Calculated properties

formula; symmetry; functional; result
AcAlN2; P2_12_12_1, No. 19; r²SCAN; "maximum electromechanical coupling coefficient k_t² 0.2 %; maximum longitudinal piezoelectric strain coefficient 1.9 pC/N; e33,max 0.25 C/m²; largest thin-film transverse piezoelectric coefficient e31,f 0.52 C/m²; largest g33 over all crystal orientations 10.8 mV m/N; maximum energy harvesting figure of merit e31,f²/ε 1.2 GPa"
BaMgZnS3; Pmn2_1, No. 31; r²SCAN; "maximum electromechanical coupling coefficient k_t² 5.9 %; maximum longitudinal piezoelectric strain coefficient 19.0 pC/N; e33,max 0.64 C/m²; largest thin-film transverse piezoelectric coefficient e31,f 0.89 C/m²; largest g33 over all crystal orientations 177.2 mV m/N; maximum energy harvesting figure of merit e31,f²/ε 8.7 GPa"
KGaO2; Pna2_1, No. 33; r²SCAN; "maximum electromechanical coupling coefficient k_t² 2.0 %; maximum longitudinal piezoelectric strain coefficient 9.3 pC/N; e33,max 0.39 C/m²; largest thin-film transverse piezoelectric coefficient e31,f 0.71 C/m²; largest g33 over all crystal orientations 111.2 mV m/N; maximum energy harvesting figure of merit e31,f²/ε 6.5 GPa"
Ca4Al3CrSiBO14; P1; r2SCAN+U, with HSE06's ε∞; "maximum electromechanical coupling coefficient k_t² 3.3 %; largest g33 over all crystal orientations 84.4 mV m/N; maximum energy harvesting figure of merit e31,f²/ε 5.3 GPa; highest piezoelectric coupling k² for thickness-shear vibration 8.0 %"
Na6BeO4; P6_3mc, No. 186; r²SCAN; "maximum electromechanical coupling coefficient k_t² 2.7 %; maximum longitudinal piezoelectric strain coefficient 5.0 pC/N; e33,max 0.47 C/m²; largest thin-film transverse piezoelectric coefficient e31,f 0.33 C/m²; largest g33 over all crystal orientations 77.6 mV m/N; maximum energy harvesting figure of merit e31,f²/ε 1.7 GPa"
Cu2B2SeS3; C2, No. 5; r²SCAN; "maximum electromechanical coupling coefficient k_t² 0.1 %; maximum longitudinal piezoelectric strain coefficient 0.8 pC/N; e33,max 0.13 C/m²; largest thin-film transverse piezoelectric coefficient e31,f 0.22 C/m²; largest g33 over all crystal orientations 9.1 mV m/N; maximum energy harvesting figure of merit e31,f²/ε 0.6 GPa"
Mg4Te3S; P3m1; r2SCAN+rVV10; "maximum electromechanical coupling coefficient k_t² 4.0 %; maximum longitudinal piezoelectric strain coefficient 10.8 pC/N; e33,max 0.44 C/m²; largest thin-film transverse piezoelectric coefficient e31,f 0.34 C/m²; largest g33 over all crystal orientations 144.1 mV m/N; maximum energy harvesting figure of merit e31,f²/ε 1.6 GPa"
Si3C4; Pna2_1, No. 33; r²SCAN; "maximum electromechanical coupling coefficient k_t² 0.2 %; maximum longitudinal piezoelectric strain coefficient 3.3 pC/N; e33,max 0.14 C/m²; largest thin-film transverse piezoelectric coefficient e31,f 0.27 C/m²; largest g33 over all crystal orientations 38.4 mV m/N; maximum energy harvesting figure of merit e31,f²/ε 0.9 GPa"
Be2PN3; Cmc2_1, No. 36; r²SCAN; "maximum electromechanical coupling coefficient k_t² 0.1 %; maximum longitudinal piezoelectric strain coefficient 0.4 pC/N; e33,max 0.15 C/m²; largest thin-film transverse piezoelectric coefficient e31,f 0.21 C/m²; largest g33 over all crystal orientations 5.3 mV m/N; maximum energy harvesting figure of merit e31,f²/ε 0.6 GPa"
BaO; P6_3/mmc, No. 194; a symmetry test for piezoelectricity; "maximum electromechanical coupling coefficient k_t² 0.0 %; maximum longitudinal piezoelectric strain coefficient 0.0 pC/N; magnitude of d33 along [001] 0.0 pC/N; e33,max 0.00 C/m²; largest thin-film transverse piezoelectric coefficient e31,f 0.00 C/m²; largest g33 over all crystal orientations 0.0 mV m/N"
AgCl; P6_3/mmc, No. 194; a symmetry test for piezoelectricity; "maximum electromechanical coupling coefficient k_t² 0.0 %; maximum longitudinal piezoelectric strain coefficient 0.0 pC/N; magnitude of d33 along [001] 0.0 pC/N; e33,max 0.00 C/m²; largest thin-film transverse piezoelectric coefficient e31,f 0.00 C/m²; largest g33 over all crystal orientations 0.0 mV m/N"
BaSeO3; R3m, No. 160; r²SCAN; "maximum electromechanical coupling coefficient k_t² 52.1 %; maximum longitudinal piezoelectric strain coefficient 111.9 pC/N; e33,max 1.66 C/m²; largest thin-film transverse piezoelectric coefficient e31,f 1.40 C/m²; largest g33 over all crystal orientations 490.7 mV m/N; maximum energy harvesting figure of merit e31,f²/ε 10.6 GPa"